Calculated properties

Compound; Space group; Method; Result
C10H20Cl3NbO2; #2; r2SCAN+rVV10; "effective mass of holes in a direction inclined at 25° to [1−10] 18 m_e; effective mass of holes in a direction inclined at 24° to [110] 45 m_e"
TlVSbCl6; #149; r2SCAN+U+rVV10; "hole effective mass in the ab plane 23 m_e; hole eff. mass (c direction) 12 m_e"
Cs2VTeSe2; #12; r2SCAN+rVV10; "m_h* along b 3.1 m_e; hole eff. mass (c direction) 15 m_e"
CrCl3·6H2O; C2/c; r2SCAN+U+rVV10; "hole eff. mass (c direction) 6.8 m_e; m_h* along b 15 m_e; effective mass of holes normal to the (100) plane 22 m_e"
BaFe2F8; C2; r2SCAN+U; "hole effective mass at 2° from the normal to the ab plane 8.3 m_e; m_h* along b 12 m_e; hole effective mass at 2° from the a axis 30 m_e"
Fr2PoBr2Cl4; I4/mmm; r2SCAN+rVV10; "hole effective mass in the ab plane 2.9 m_e; hole eff. mass (c direction) 0.92 m_e"
CaCrF5; #15; r2SCAN+U; "hole mass along the a-axis 12 m_e; m_h* along b 18 m_e"
Rb2MnCl4F2; I4/mmm; r2SCAN+U+rVV10; hole effective mass in the ab plane 0.95 m_e